{"compound": "MgIn2HfO6", "space_group": "R3", "system": "-1.5% uniaxial strain along [11-20]", "method": "hybrid DFT (HSE06)", "softest optical mode frequency at q = 0 (negative if unstable) [1/cm]": 124.5}
{"compound": "Ir2NiSi6", "space_group": "P-3m1", "method": "DFT-PBEsol", "electrical resistivity at 300 K [μΩ cm]": 19.2}
{"compound": "PbMg3SeTe3", "space_group": "Pmm2", "method": "DFT-PBEsol", "remark": "without LO-TO splitting", "maximum zone-center phonon frequency (no LO-TO splitting) [1/cm]": 266}
{"compound": "ReSn2S2Se4", "space_group": "P3m1", "method": "rVV10", "softest optical mode frequency at q = 0 (negative if unstable) [1/cm]": 17.36}
{"compound": "Mg2SeTe", "space_group": "I-42d", "system": "-0.75% biaxial strain in the (100) plane", "method": "DFT-PBEsol", "mean atomic volume [Å3/atom]": 29.4}
{"compound": "Ga2AlPSb2", "space_group": "P3m1", "system": "+2% biaxial strain in (10-10), no Poisson relaxation", "method": "SCAN", "density of states N(E) averaged over approximately E_F ± 0.2 eV [states/eV per atom]": 0.038}
{"compound": "lutetium tantalate", "space_group": "Cmc21", "method": "DFT (LDA)", "m_e* [m_0]": 1.66}
{"compound": "Al4AsSbBi2", "space_group": "P2/m", "system": "at 0.5 GPa", "method": "PET-MAD-S 1.6 (machine-learned potential)", "mean atomic volume [Å3/atom]": 23.2}
{"compound": "RuCuP", "space_group": "F-43m", "method": "DFT-PBEsol", "mean atomic volume [Å3/atom]": 13.2}
{"compound": "IrPt3", "space_group": "P4/mmm", "method": "mBEEF", "mean atomic volume [Å3/atom]": 14.4}
{"compound": "beta-SrSi2", "space_group": "I41/amd", "method": "DFT (r2SCAN)", "density of states N(E) averaged over approximately E_F ± 0.2 eV [states/eV per atom]": 0.285, "isotropically averaged Drude plasma energy [eV]": 3.568, "ab-plane unscreened plasma frequency [eV]": 3.895, "direction-averaged ρλ [10⁻¹⁶ Ω m²]": 25.58, "in-plane ρ_0 × λ (⊥ c) [10⁻¹⁶ Ω m²]": 21.97, "c-axis resistivity scaling figure of merit (ρ_0λ) [10⁻¹⁶ Ω m²]": 38.11}
{"compound": "Lu2S2Te", "space_group": "Immm", "method": "MACE-MPA-0 (machine-learned potential)", "softest optical mode frequency at q = 0 (negative if unstable) [1/cm]": 17.14}
{"compound": "AgCu6Si", "space_group": "P-6m2", "method": "DFT-PBEsol", "remark": "without LO-TO splitting", "maximum zone-center phonon frequency (no LO-TO splitting) [1/cm]": 260}
{"compound": "Sn2Si", "space_group": "P3m1", "method": "MS0", "ΔH_f [eV per atom]": 0.18}
{"compound": "AlMoPt6", "space_group": "P4/mmm", "method": "EAM (force field)", "remark": "without LO-TO splitting", "maximum zone-center phonon frequency (no LO-TO splitting) [1/cm]": 265}
{"compound": "CaSn2", "space_group": "P-3m1", "method": "LAK", "ΔH_f [eV per atom]": -0.29}